Calculated properties

1. F-decorated V_N near the interface of h-BN on 1L WSe2, 1.9 Å into the h-BN from interface 1: HSE06+D3(BJ) (remark: one site in one model; includes a wider rearrangement of the stack; not checked against measurements) binding energy of F relative to a free F atom (positive if bound), charge state +1 before and after binding 3.92 eV, binding energy relative to a free F atom, positive if bound, Fermi level at the valence-band top of 1L WSe2 4.48 eV
2. AlN(10-10), with one OH on each top Al and one H on each top N, etch step *Al + *NH + HCl(g) + H2O(g) → *Al-Cl + *NH-H + H2O(g) (HCl splitting its H-Cl bond over Al and NH, with H2O as the proton's relay), 0.93 nm² cell: r²SCAN+rVV10 (remark: the saddle covers only a later part of the step; the surface is metastable, as it has a lower form; so low a frequency is only rough) transition-state imaginary frequency ν‡ (lower limit) 128 cm-1
3. reaction Al(N(CH3)2)(Cp)* → Al(N(CH3)2)* + (Cp)* on Al/Cu-terminated η2-CuAl(001) (axes b < c < a): RPBE//rev-vdW-DF2 activation barrier relative to the adsorbed reactant 0.58 eV
4. elementary step *SiOC(CH3)(CHC(CH3)(O)) → *acac + *Si over Pt(111), acac: acetylacetonate: harmonic transition-state theory on r²SCAN+rVV10//rev-vdW-DF2 (remark: the same calculation in rev-vdW-DF2 missed its lab check on barriers) log₁₀ of the forward rate constant k_f (s⁻¹) at 200 °C 1.3, log₁₀ of the forward rate constant k_f (s⁻¹) at 300 °C 3.5, log₁₀ of the forward rate constant k_f (s⁻¹) at 400 °C 5.1, log10 of the reverse rate constant in s⁻¹ at 300 °C, per site at unit coverages 10.1
5. CeO2 in #225, fluorite structure, (001)[100] shear, other stress components relaxed: r²SCAN true stress in shear at 1.4% strain 0.77 GPa, true stress in shear at 3.5% strain 1.92 GPa, true stress in shear at 7% strain 3.84 GPa, true stress in shear at 10.5% strain 5.76 GPa, true stress in shear at 14% strain 7.67 GPa, true stress in shear at 17.5% strain 9.51 GPa
6. alpha-quartz SiO2 in #154, C_O–Li_i center, charge 0, spin 1/2, about C1 symmetry, nucleus: C with 3 Si at 1.83 to 1.86 Å, part of the defect and with the most spin: r²SCAN on HSE06 geometries (remark: in a test radical the isotropic part was over 25% off the all-electron value) isotropic HFCC for ¹³C 117 MHz, ¹³C anisotropic hyperfine parameter b (A∥ = a + 2b) 70.0 MHz
7. ferroelectric orthorhombic HfO2, C_O–F_O center, charge 0, spin 1/2, on the O site with 3 Hf at a mean 2.10 Å and the O site with 4 Hf at a mean 2.18 Å, about C1 symmetry, nucleus: C with 4 Hf at 2.14 to 2.23 Å, part of the defect and with the most spin: DD-PBE0 on HSE06 geometries (remark: this charge is never the stable one; the electron may be partly the host's own) isotropic HFCC for ¹³C 30.0 MHz, ¹³C anisotropic hyperfine parameter b (A∥ = a + 2b) 58.7 MHz, Voronoi spin population of the atom 0.675 electrons
8. bare InN(000-1)-2×2 surface with In adatoms, reaction N2H4(g) → NH2* + NH2* (dissociative adsorption; NH2 goes to the In adatom and NH2 to the N rest atom) at an adatom and the nearest rest atom (bare In and bare N), 1.30 nm² slab cell: r²SCAN+rVV10 (remark: not checked against measurements) adsorption energy of the reactant before it reacts (negative values mean binding) -1.52 eV, reaction energy from separated reactants to product -2.41 eV
9. AlOs in #221, titanium diffusing by the vacancy mechanism, at an Al lattice site with a paired Al vacancy, rich limits bounded by the pure elements or by spontaneously forming vacancies, no competing compounds included: RPBE on r²SCAN geometries (remark: the same calculation in r2SCAN missed its lab check; diffusion in real samples may be far faster) Q with thermal equilibrium vacancies (Os-rich limit) 6.16 eV, Q with thermal equilibrium vacancies (Al-rich limit) 6.89 eV
10. pristine Au(111), ordered monolayer of the phosphonic acid C6H6F9O3P (R-PO(OH)2 → RPO3H* + ½ H2, R = 1H,1H,2H,2H-perfluorohexyl), 3.43 molecules per square nanometre, with 1 in the computational cell: optB88-vdW on rev-vdW-DF2 geometries (remark: not checked against measurements; without the herringbone reconstruction) energy of reaction per attached molecule starting from the unfunctionalised substrate and the gas (negative if downhill) -1.16 eV
11. reaction AlI3* → AlI2* + I* on Al-terminated θ-CuAl2(001) precovered with 2.2 Me-amd per nm², 1.83 nm² cell, Me-amd: N,N'-dimethylacetamidinate: rev-vdW-DF2 (remark: the layer has a lower arrangement that the search missed; the layer rearranges into a higher form than its reference, and a lower one may exist) d(Al–I) at the transition state for the bond being cleaved 3.42 Å, absolute value of the transition-state imaginary frequency, frozen slab 82 cm-1, net charge on the adsorbate at the saddle point (Bader partitioning) -1.40 e, change in forward activation energy on including zero-point energy -0.01 eV
12. amorphous 2:3:1 indium-gallium-zinc oxide, Ga atom (bonded to 4 O; 3.15 Å from the defect) at an O vacancy with one H 4.2 Å away (charge -1; as H on metal; the missing O was bonded to 2 In and 2 Ga; the metals nearest to the vacant site are In at 1.6 Å, Zn at 1.8 Å, Ga at 1.9 Å, Ga at 3.1 Å and Ga at 3.6 Å): LAK on r²SCAN geometries (remark: such values missed their lab check; a learned potential made the glass; it may ionize in a larger cell; metals trap two of the electrons, and in HSE06 such forms are almost never as stable as charge +1) NQCC C_Q for Ga-71 -22.3 MHz
13. NiSi2 in #225, additional atom of cobalt, in a Ni site, the original Ni pushed off it: r²SCAN (remark: not checked against measurements; a lower pair with a displaced host atom isn't counted; the real crystal may never be dilute in its defects) formation energy relative to the most stable Co site in the extreme Ni-rich limit, where a native defect has zero formation energy 2.00 eV, formation energy relative to the most stable Co site in the extreme Si-rich limit, where a native defect has zero formation energy 3.50 eV, formation energy above that of the most favorable Co site, for chemical potentials at the middle of their allowed range 2.75 eV
14. bixbyite In2O3, Hf_In–F_i center, charge +1, spin 1/2, on the In site with 6 O at a mean 2.19 Å, about C1 symmetry, nucleus: In with 6 O at 2.11 to 2.34 Å, 2.34 Å from the atom with the most spin: r²SCAN on HSE06 geometries (remark: a lower, rearranged state exists; the sign means little, as η is near 1) ¹¹⁵In nuclear quadrupole coupling constant 137 MHz
15. Si(111):H (1 H per top Si), etch step (*Si)GeH2Cl + H(g) → *Si• + GeH3Cl(g) (H• breaking the last Ge-Si back bond, from the Ge side), periodic slab with a lateral area of 1.15 nm²: HSE06-D3(BJ)//r²SCAN+rVV10 with a CCSD(T) cluster correction (remark: this method missed its lab check on barriers; for an etchant aimed at that atom, though a free one may go elsewhere; no saddle was found; semilocal DFT tends to lower or remove radicals' barriers) ΔE_overall (maximum of later-state minus earlier-state energy, incl. desorption) 0.28 eV
16. amorphous In-Ga-Zn oxide (In:Ga:Zn = 10:1:1), O atom (bonded to 3 In and 1 Zn; 3.43 Å from the defect) at an O vacancy holding one H (charge -1; as H on metal; the missing O was bonded to 4 In; nearest metals In at 1.7 Å, In at 1.9 Å, In at 2.6 Å, In at 2.6 Å and In at 4.0 Å): r²SCAN (remark: such values missed their lab check; a learned potential made the glass; it may ionize in a larger cell; metals trap two of the electrons, and in HSE06 such forms are almost never as stable as charge +1) ¹⁷O quadrupolar coupling constant C_Q -2.07 MHz, asymmetry η_Q of the quadrupole coupling tensor 0.87
17. amorphous 3:1:2 indium-gallium-zinc oxide, O atom (bonded to 1 In and 2 Ga; 2.84 Å from the defect) at an O vacancy holding two H (charge +2; as one H on metal and a hydroxyl; the missing O was bonded to 4 In; nearest metals In at 2.1 Å, In at 2.3 Å, In at 2.3 Å, In at 2.6 Å and Ga at 3.5 Å): r²SCAN (remark: not checked against measurements; a learned potential made the glass; without the cell's charged background, about 0.2 eV higher per unit of positive charge; with the core hole its sign may differ) initial-state O 1s core-level binding energy shift relative to the O average in the defect-free film -0.03 eV, ΔE_B(O 1s, initial state) with respect to the same site in the defect-free cell -0.15 eV
18. S at the Σ9 symmetric tilt GB in fcc Ir with boundary plane (114) and tilt axis [1-10], interstitial occupancy, solute areal density of 3.19×10¹⁴ cm⁻²: r²SCAN + Landauer transport (remark: this method missed its lab check on pure metals' clean boundaries; a lower structure may exist; the solute changed the boundary's structure; may not be converged) additional specific resistance due to the solute 0.138 fΩ m², ASR (area-specific resistance) 0.688 fΩ m², mean electron reflection probability 58.5 %, Landauer–Büttiker conductance per unit area 0.8504 ×10¹⁵ S/m²
19. SiC in #186, He interstitial at the C-core 30° basal Shockley partial dislocation, 4H polytype, Burgers vector 1/3⟨1-100⟩, line along ⟨11-20⟩, glide plane (0001), core structure: glide set, with its core atoms paired along the line, one defect per 12.3 Å of line: r²SCAN nearest-neighbor distance of He at the dislocation core, charge state 0 2.12 Å, Loewdin partial charge of the helium atom at the dislocation core, for overall defect charge 0 0.09 e, separation between the most favourable binding site and the centre of the dislocation core in charge state 0 0.1 Å, excess Voronoi cell volume in the defect-free core at its preferred segregation site (charge state 0) 3.5 %
20. amorphous 4:2:3 indium-gallium-zinc oxide, O atom (bonded to 1 In and 2 Ga; 2.84 Å from the defect) at an O vacancy with one H 2.2 Å away (charge -1; as H on metal; the missing O was bonded to 1 In, 1 Ga and 2 Zn; the metals nearest to the vacant site are Zn at 1.4 Å, Ga at 1.5 Å, Zn at 2.0 Å, In at 2.4 Å and Zn at 3.4 Å): LAK on r²SCAN geometries (remark: such values missed their lab check; a learned potential made the glass; it may ionize in a larger cell; metals trap two of the electrons, and in HSE06 such forms are almost never as stable as charge +1) ¹⁷O quadrupolar coupling constant C_Q 4.96 MHz
21. In_P point defect near the Al2O3/In-terminated InP(001) heterointerface, 7.8 Å into the InP from interface 2, the lower cation-terminated (001) face of InP against Al2O3, at a site bonded to 4 In, Fermi level at the VBM of InP, against tetragonal In and black P: HISS (remark: one site in one model; includes a wider rearrangement of the stack; a hybrid's energy for a metal is a doubtful reference; not checked against measurements) E_form(q = +3) 1.78 eV
22. SiH2I2* scission to SiH2I* + I* on Si-terminated PtSi (011) (axis convention b < a < c) precovered by 17.7 Pt nm⁻², simulation cell of 1.58 nm² in the surface plane: r²SCAN+rVV10//rev-vdW-DF2 (remark: the same calculation in rev-vdW-DF2 missed its lab check on clean surfaces' barriers; an adsorbed state may be short-lived; it may split as it lands; the saddle is mainly another motion than the bond's breaking; further bonds break past the saddle) activation barrier relative to the adsorbed reactant 0.12 eV
23. previously adsorbate-free (110) face of rutile-structure SnO2 in which 2 fluorine atoms take the place of each of 1.6 oxygen atoms per nm², lateral cell area of 1.29 nm²: r²SCAN+rVV10 (remark: sensitive to the slab's thickness) pre-modification mean Bader charge of surface Sn that becomes bonded to 1 added F 2.55 e, final-state mean Bader charge of surface tin bonded to 1 added F 2.63 e, pre-modification average Sn–O back-bond distance (bonds that remain unbroken) at surface Sn sites that bind 1 added F 2.081 Å, mean Sn–O back-bond length after modification, intact back bonds of surface Sn bonded to 1 added F 2.066 Å
24. β-Ga2O3 in C2/m, Be on Ga's site next to Cl on O's site, charge 0, on the Ga site with 4 O at 1.84 to 1.87 Å and the O site with 3 Ga at 1.84 to 1.94 Å, atom: O with 1 Be at 1.63 Å and 3 Ga at 2.04 to 2.06 Å, 1.6 Å from the defect: r²SCAN ΔSCF (remark: such values missed their lab check) oxygen 1s core-electron binding energy minus its value at the same site in the defect-free lattice -0.37 eV, O 1s BE shift referenced to the mean over O sites in the pristine host -0.27 eV, initial-state contribution to the O 1s core-level shift relative to the same site in the perfect crystal -0.51 eV, screening contribution to the O 1s binding-energy shift with respect to the corresponding site in the pristine crystal 0.14 eV